Simulation summary

Si(001)-(2×1) with SB steps having rebonded edges and H passivation away from the reaction site, reaction NH3(g) → NH2* + H* (dissociative adsorption) at two neighbouring rebonded atoms at a step's foot (bare Si and bare Si), 4.73 nm² surface cell by r2SCAN+rVV10 (remark: this method missed its lab check on barriers) -> barrier height referenced to the adsorbed state 0.35 eV, apparent activation energy (TS relative to the separated reactants) -0.97 eV, reverse barrier 1.59 eV
methylated a-SiO$_{2}$ representing SiOCH, with surface densities of 2.8 nm⁻² for Si-CH$_{3}$ and 1.4 nm⁻² for OH, reaction O-H* + butanal → O-(butanal·H)*, 1.45 nm² supercell by HSE06-D3(BJ)//r2SCAN+rVV10 (remark: r2SCAN+rVV10 missed its lab check on barriers; one patch of a glass that a learned potential made; the slab may have a lower form) -> surface reaction barrier starting from the adsorbed state 1.81 eV, apparent barrier (transition state vs. separated reactants) 0.91 eV